With r²SCAN+SOC, we obtain for CeSi (Pnma) an electronic DOS in a window of about ±0.2 eV centered on the Fermi energy of 2.186 states/eV per atom, a maximum atom-resolved spin moment of 0.790 μB and a maximum on-site orbital magnetic moment (absolute value) of 0.288 μB.

With HISS, we obtain for SnLa$_{4}$Se$_{3}$(100) surface (I4/mmm) (6.1-Å-thick slab) an electronic DOS in a window of about ±0.2 eV centered on the Fermi energy of 0.419 states/eV per atom.